monoclinic WO3 (P21/c, monoclinic), yttrium substituting for tungsten (site 2 of 2), 1 out of 8
functional: HSE
remark: doubtful: the cell isn't fully relaxed
ΔE_sub: 3.83 eV

CsRbBi2S4 (C2), (100) surface, 15.7 Å film
functional: HSE
calculated minimum direct band gap: 2.627 eV

Hf2PtSe3Te3 (Cm, monoclinic), isolated sheet, 1L nanosheet
functional: vdW-DF2
remark: doubtful: the cells may differ in a second way, such as a distortion that only some of them made, so their differences needn't come from the stated change
E_vac − E_VBM: 5.08 eV

Ca3MgIn4 (P4/mmm), (110) surface, 5.3 Å film
functional: HSE
remark: doubtful: the cells may differ in a second way, such as a distortion that only some of them made, so their differences needn't come from the stated change
electron work function: 3.10 eV

YRu2Zn2C (P4/mmm), neutral Y vacancy, 24-atom cell, from the pure elements
functional: r²SCAN+D3(BJ)-ATM+SOC
E_form: 4.64 eV

(001)-oriented U2RuC2 surface (I4/mmm, tetragonal), t_film = 12.3 Å
functional: GGA-PBEsol
surface formation energy: 2.22 J/m2

BaZnIn3 (I4mm, tetragonal), mercury substituting for zinc, 1 out of 5
functional: HSE
density of states within about 0.4 eV of the Fermi energy: 0.317 states/eV per atom

YB4 (P4/mbm, tetragonal)
functional: r²SCAN+rVV10
density of states within about 0.4 eV of the Fermi energy: 0.110 states/eV per atom

(010)-oriented SnGeSi surface (Imma, orthorhombic), d_slab = 4.2 Å, hydrogen termination
functional: HSE
E_vac − E_VBM: 4.49 eV

ZrVSe4 (P2/m, monoclinic)
functional: r²SCAN+SOC
density of states within about 0.4 eV of the Fermi energy: 0.436 states/eV per atom
highest spin magnetic moment among all atomic sites: 1.466 Bohr magnetons
maximum magnitude of the site-projected orbital moment: 0.023 Bohr magnetons

Ba2Ag6In (P-3m1)
functional: GGA-PBEsol
cell volume per atom: 23.8 Å³ per atom

Y4Hf3O12 (P-1, triclinic)
functional: GGA-PBEsol
remark: doubtful
m_h* (harmonic average over directions): 1.890 m_0

Fr2PdBr6 (Fm-3m, cubic), copper substituting for palladium, 1 out of 4
functional: HSE06+SOC
remark: doubtful: the moment doesn't fit the electron count, so bands are partly filled on this k-mesh
calculated widest gap in the density of states around E_F: 0.789 eV
total magnetic moment per cell: 2.822 Bohr magnetons
highest spin magnetic moment among all atomic sites: 0.641 Bohr magnetons
maximum magnitude of the site-projected orbital moment: 0.141 Bohr magnetons

MnRuNiAl (F-43m, cubic), neutral nickel-on-manganese antisite, 32-atom supercell, referenced to the pure elements
functional: GGA-PBEsol
E_form: 0.37 eV

HfI4 (P-1, triclinic), neutral hafnium monovacancy, in the hafnium-rich limit, using a cell of 30 atoms
functional: HSE06+D3(BJ)
remark: doubtful: it includes the strain energy of another functional's geometry
E_form: 6.53 eV

Ta2WRu (Fm-3m, cubic), neutral tungsten monovacancy, supercell size: 32 atoms
functional: N12
density of states within about 0.4 eV of the Fermi energy: 0.450 states/eV per atom